{"compound": "amorphous In-Ga-Zn-O (In:Ga:Zn = 5:1:3)", "system": "O atom (neighbours In at 2.03 Å (which has 6 O), In at 2.08 Å (6 O), Zn at 2.11 Å (5 O), In at 2.27 Å (6 O)), pristine, quenched model 2, 1 eV broadening, energies calibrated against the measured ZnO peak", "method": "r2SCAN with half a core hole", "remark": "not checked against measurements; a learned potential made the glass", "absolute height of the 1st of 3 peaks in the oxygen K-edge absorption spectrum [Mb]": 1.13, "cross section at the 2nd of 3 maxima in the O K-edge NEXAFS [Mb]": 0.80, "photoabsorption cross-section σ at the 3rd of 3 O K-edge peaks [Mb]": 0.81}
{"compound": "Ir(001)/w-AlN(0001)/Ir(001) capacitor in short circuit", "system": "idealized single-domain stack with sharp interfaces, film of 8 cation planes, its in-plane lattice imposed on cubic close-packed Ir", "method": "PBEsol on r2SCAN+rVV10 geometries", "remark": "the same calculation in HSE06 missed its lab check", "conduction-band offset from the electrode Fermi level (P away from the interface) [eV]": 2.62, "electron barrier height for polarization directed toward the interface [eV]": 3.12, "p-type SBH (polarization away from the interface) [eV]": 1.62, "hole Schottky barrier height with polarization pointing toward the interface [eV]": 1.12}